Simulation summary

wurtzite GaN (P63mc), Be on Ga's site, charge 0, spin 1/2, about C3v symmetry, nucleus: N with 4 Ga at 1.95 Å, 2.99 Å from the atom with the most spin, mean of 3 alike; r²SCAN on HSE06 geometries; e²Qq/h (¹⁴N) 0.25 MHz; integrated spin magnetization in the atom's Voronoi volume 0.050 electrons
cubic BN (F-43m), H_i–H_i, charge +1, spin 1/2, about C3v symmetry, nucleus: N with 4 B at 1.51 to 1.57 Å, 3.07 Å from the atom with the most spin, mean of 3 alike; DD-PBE0 on HSE06 geometries (remark: this charge is never the stable one; the sign means little, as η is near 1); e²Qq/h (¹⁴N) 0.11 MHz
beta-Si3N4, Ir_i center, charge -2, spin 1/2, about C3h symmetry, nucleus: N with 3 Si at 1.73 to 1.79 Å, 2.57 Å from the atom with the most spin, mean of 3 alike; r²SCAN on HSE06 geometries (remark: this charge is never the stable one); e²Qq/h (¹⁴N) -1.39 MHz; integrated spin magnetization in the atom's Voronoi volume 0.069 electrons
wurtzite AlN (P63mc), Ti on Al's site next to Zn on Al's site, charge -1, spin 1/2, about Cs symmetry, nucleus: N with 2 Al at 1.84 Å, 1 Ti at 1.90 Å and 1 Zn at 2.05 Å, 1.9 Å from the atom with the most spin; r²SCAN on HSE06 geometries; e²Qq/h (¹⁴N) -1.17 MHz; integrated spin magnetization in the atom's Voronoi volume -0.012 electrons